Simulation summary

| Formula | Symmetry | System | Functional | Remark | Result | measured |
|---|---|---|---|---|---|---|
| ZrGeSb(100) surface | P4/nmm | 7.6 Å film | DFT (PBEsol) | - | mean distance to the nearest neighbour 2.764 Å; distance between the film's outermost nuclei 5.759 Å; shortest distance between two atoms 2.604 Å | - |
| titanium aluminide (TiAl) | P4/nmm | - | DFT (PBEsol) | - | density of states within about 0.2 eV of the Fermi level 0.920 states/eV per atom; mean Fermi velocity 2.673 10⁵ m/s | - |
| YScAlInN4 | Pmm2 | - | DFT (PBEsol) | - | electron effective mass 0.46 electron masses | - |
| beta-GaInO3(100) surface | - | 19.4 Å film | revPBE+D3(BJ) | - | electron affinity 4.99 eV | - |
| magnesium orthostannate (Mg2SnO4) | Pbam | (010) face, 14.7 Å film | DFT (PBE) | - | ionization energy 6.70 eV | - |
| TiSi | - | (100) film, about 7 Å thick, with Hf for the outermost Ti | r2SCAN meta-GGA | - | density of states within about 0.2 eV of the Fermi level 0.451 states/eV per atom | - |
| NbAu3SeS3 | R3m | - | DFT (PBE) | doubtful | mean electronic relative permittivity 7.641 | - |
| rutile molybdenum dioxide(001) surface | - | 5.4 Å film | DFT-LDA | - | density of states within about 0.2 eV of the Fermi level 0.260 states/eV per atom | - |
| ordered Sn0.5Si0.5O2(010) surface | Cmmm | 6.4 Å film | DFT (PBE) | - | ionization energy 7.32 eV | - |
| Ti2ZrN3(001) surface | Immm | 4.6 Å film | DFT-LDA | - | density of states within about 0.2 eV of the Fermi level 0.552 states/eV per atom | - |
| γ-tellurium dioxide(010) surface | - | 10.2 Å film | r2SCAN meta-GGA | - | electron affinity 2.77 eV | - |
| wurtzite MgO | P63mc | - | HSE06 hybrid DFT | - | calculated widest gap near the Fermi level 5.152 eV; calculated gap between filled and empty levels 5.152 eV | MgO (rock-salt, Fm-3m): band gap 7.8 eV (approximate) |
| cubic indium nitride | - | - | DFT (PBE) | - | lattice constant a 5.033 Å | a = 4.98 Å (cubic, 300 K) |
| FeCrSeTe | P3m1 | - | vdW-DF-cx | - | magnetic moment 1.00 μB per atom | - |
| PdLi3Pt6 | Pm | - | DFT (PBEsol) | - | mean distance from Pd to its 12 nearest neighbours 2.712 Å; mean distance from Li to its 12 nearest neighbours 2.686 Å | - |
| Al2YGe2 | P-3m1 | substitutional Sb impurity at the Ge site, 1 in 12 | DFT (PBEsol) | doubtful: it includes the strain energy of another functional's geometry | substitution energy 0.72 eV | - |
| ordered InSe0.75S0.25 | Cm | two-dimensional crystal, 2 layers | PET-MAD-S 1.6+D3(BJ) (machine-learned potential) | - | cleavage energy 0.31 J/m² | - |
| calcium fluoride (CaF2) | - | thin film exposing the (111) face, about 9 Å thick, with Cl for the outermost F | DFT (PBEsol) | - | calculated smallest direct gap 5.607 eV | - |
| Ni2GeSi | Pmc21 | (010) surface, 16.9 Å film | BLYP | doubtful: it includes the strain energy of another functional's geometry | surface energy 1.46 J/m² | - |
| NiCo2Fe(110) surface | P4/mmm | 5.2 Å film | DFT-LDA | - | magnetic moment 1.71 μB per atom | - |
| ordered Si2.5Ge0.5N4 | Pm | neutral vacant Si site (site 1 of 5), 28-atom cell | DFT (PBEsol) | - | mean outward shift of the defect site's first shell of neighbours 0.074 Å; largest shift of a host atom 0.163 Å | - |
| NbTiGeSi3(100) surface | C2 | 4.2 Å film | PET-OMAD-S (machine-learned potential) | - | surface energy 1.68 J/m² | - |
| AlGa2P3 | I-4m2 | neutral O interstitial, 30-atom cell | DFT (PBEsol) | - | largest shift of a host atom 0.441 Å | - |
| W4S7Se | Cm | - | HSE06@PBE | - | calculated widest gap near the Fermi level 1.337 eV; calculated gap between filled and empty levels 1.337 eV | - |